DFT results

WRuIrCo [Pmmm]; optB88-vdW; lowest optical phonon frequency at Γ (imaginary shown as negative) 85.04 cm^-1
Ni4TiSnO8 [F-43m]; PBEsol (remark: not the ground state); lowest optical phonon frequency at Γ (imaginary shown as negative) 140.8 cm^-1
MoTiS4 [Cmmm]; GFN1-xTB (tight binding); lowest optical phonon frequency at Γ (imaginary shown as negative) 33.09 cm^-1
RhCo2 [P-3m1]; PBE; lowest optical phonon frequency at Γ (imaginary shown as negative) 103.5 cm^-1
Na2HCl [R-3m]; SevenNet-l3i5 (machine-learned potential); lowest optical phonon frequency at Γ (imaginary shown as negative) 124.0 cm^-1
PbS2O5 [P2_1/c]; MACE-MPA-0 (machine-learned potential) (remark: doubtful: it relaxed to a cell whose proportions differ from the given one's by over 8%); lowest optical phonon frequency at Γ (imaginary shown as negative) 29.43 cm^-1
PbSnSeTe [R3m], -3.6% biaxial strain in the (0001) plane; LDA; lowest optical phonon frequency at Γ (imaginary shown as negative) 57.88 cm^-1
Sb4STe5 [Pm]; PET-OMat-S+D3(BJ) (machine-learned potential); lowest optical phonon frequency at Γ (imaginary shown as negative) 40.81 cm^-1